Calculations on monoclinic AsBr4Li (C2/m) with PBE+D3 (remark: doubtful: it includes the strain energy of another functional's geometry) yield a formation energy of -1.01 eV/atom.
Calculations on tetragonal Fe2NiPd (P4/mmm) with MACE-MPA-0 (machine-learned potential) yield a formation energy of -0.02 eV/atom.